| compound | space group | system | method | remark | result | lab value |
|---|---|---|---|---|---|---|
| B1 PbTe | - | (001) face, 12.9 Å film | HSE06@PBE | - | calculated band gap 1.44 eV | bulk PbTe (Fm-3m): band gap 0.31 eV (direct) |
| ZrN | - | slab model of the (101̄0) surface, about 11 Å thick | DFT (PBEsol) | - | lattice constant a 3.171 Å; lattice constant b 5.641 Å; mean distance to the nearest neighbour 2.237 Å; height between the outermost atoms 9.469 Å | - |
| W3S4Se2 | Cm | sheet, 2 layers | r2SCAN+rVV10 | doubtful | ionization potential 4.85 eV | - |
| beta-ZrSi | Cmcm | - | MACE-MPA-0 (machine-learned potential) | - | energy of formation -0.94 eV per atom | ZrSi (phase not stated): formation enthalpy -155 kJ/mol (298 K) |